First-principles data

* (11-20) rhombohedral ordered Si$_{0.5}$Ge$_{0.5}$ surface [R-3m, no. 166], H-terminated 7.9 Å slab: PBEsol excess energy per unit surface area vs. the bulk and free H$_{2}$ molecules 0.254 J/m²
* (001) Ge-I surface, H-terminated 9.9 Å slab: MS2 (remark: doubtful: it includes the strain energy of another functional's geometry) excess energy per unit surface area vs. the bulk and free H$_{2}$ molecules 0.578 J/m²
* 4H-SiC [P63mc], (10-10) surface, 8.0 Å film, hydrogen-capped: rev-vdW-DF2 (remark: doubtful: it includes the strain energy of another functional's geometry) excess energy per unit surface area vs. the bulk and free H$_{2}$ molecules 0.228 J/m²
* Si [Ia-3], (110) surface, 9.4 Å film, hydrogen-capped: PBE excess energy per unit surface area vs. the bulk and free H$_{2}$ molecules 0.099 J/m²